Calculated properties

Calculations on thermal ALD of Ti5Si3 on Si/Ti-terminated Ti5Si3(0001) from Ti(CH3)2Cp2, then SiH2I2 (doses: 10 Pa for 2 s then 100 Pa for 10 s, with 5 s purges) with a mean-field microkinetic model on optB88-vdW//rev-vdW-DF2 (worse than guessing on published processes) (remark: this model missed its lab check; the model has no sink for the precursor's carbon, so any that stays limits growth; etching; that may be false, as this functional puts deposition too far uphill; etching may be this functional's error) yield a net Si growth per cycle (300 °C) of -0.70 atoms/nm² and a net Ti growth per cycle (300 °C) of -1.2 atoms/nm².